Simulation summary

When CaSc2O4 (Cmcm) is calculated with r²SCAN, the Ca phonon band center is 228 cm⁻¹, the Sc phonon band center is 288 cm⁻¹ and the O phonon band center is 412 cm⁻¹.
When MgCoO2 (P2_1/m) is calculated with r2SCAN+U, the Mg phonon band center is 340 cm⁻¹, the Co phonon band center is 214 cm⁻¹ and the O phonon band center is 419 cm⁻¹.
We ran r2SCAN+rVV10 on MnGe2Se4 (R-3m) and found that its Mn phonon band center is 180 cm⁻¹, its Ge phonon band center is 135 cm⁻¹ and its Se phonon band center is 131 cm⁻¹.
When calcite-type CrBO3 is calculated with r2SCAN+U, the Cr phonon band center is 319 cm⁻¹, the B phonon band center is 898 cm⁻¹ and the O phonon band center is 558 cm⁻¹.
When Na2Mg2FeH8 (Pbam) is calculated with r²SCAN, the Na phonon band center is 159 cm⁻¹, the Mg phonon band center is 255 cm⁻¹, the Fe phonon band center is 265 cm⁻¹ and the H phonon band center is 1056 cm⁻¹.
We ran r²SCAN on BaAuSeF (Cmme) and found that its Ba phonon band center is 94 cm⁻¹, its Au phonon band center is 68 cm⁻¹, its Se phonon band center is 145 cm⁻¹ and its F phonon band center is 213 cm⁻¹.
We ran r²SCAN on MgRh2IrO6 (R3) and found that its Mg phonon band center is 328 cm⁻¹, its Rh phonon band center is 244 cm⁻¹, its Ir phonon band center is 196 cm⁻¹ and its O phonon band center is 496 cm⁻¹.
When γ-CoV2O6 (P-1) is calculated with r2SCAN+U, the Co phonon band center is 206 cm⁻¹, the V phonon band center is 374 cm⁻¹ and the O phonon band center is 449 cm⁻¹.
We ran r²SCAN on AuCrS4 (P2/m) and found that its Au phonon band center is 117 cm⁻¹, its Cr phonon band center is 233 cm⁻¹ and its S phonon band center is 271 cm⁻¹.
When YAgW2O8 (C2/m) is calculated with r²SCAN, the Ag phonon band center is 70 cm⁻¹, the Y phonon band center is 179 cm⁻¹, the W phonon band center is 197 cm⁻¹ and the O phonon band center is 461 cm⁻¹.
We ran r²SCAN on Zn4Se3S (R3m) and found that its Zn phonon band center is 147 cm⁻¹, its Se phonon band center is 165 cm⁻¹ and its S phonon band center is 258 cm⁻¹.
When Ba2CaCu2HgO6 (P4/mmm) is calculated with r²SCAN, the Ba phonon band center is 108 cm⁻¹, the Ca phonon band center is 216 cm⁻¹, the Cu phonon band center is 223 cm⁻¹, the Hg phonon band center is 84 cm⁻¹ and the O phonon band center is 352 cm⁻¹.
When AgCoS2 (R-3m) is calculated with r²SCAN, the Ag phonon band center is 84 cm⁻¹, the Co phonon band center is 268 cm⁻¹ and the S phonon band center is 313 cm⁻¹.
When Lu2GeO5 (P2_1/c) is calculated with r²SCAN, the Lu phonon band center is 137 cm⁻¹, the Ge phonon band center is 304 cm⁻¹ and the O phonon band center is 452 cm⁻¹.
When Ge(SO4)2 (C2/c) is calculated with r2SCAN+rVV10, the Ge phonon band center is 269 cm⁻¹, the S phonon band center is 663 cm⁻¹ and the O phonon band center is 532 cm⁻¹.
When HfGe2O6 (C2/c) is calculated with r²SCAN, the Hf phonon band center is 164 cm⁻¹, the Ge phonon band center is 305 cm⁻¹ and the O phonon band center is 478 cm⁻¹.